Simulation summary

- Ta-doped Σ13 (431)[-111] symmetric tilt grain boundary of bcc Mo, substituting for Mo, 0.99 solute atoms per nm²: r2SCAN shortest Ta-Mo distance 2.73 Å, Bader charge of the Ta solute 0.72 e, expansion normal to the boundary, relative to the clean one 0.01 Å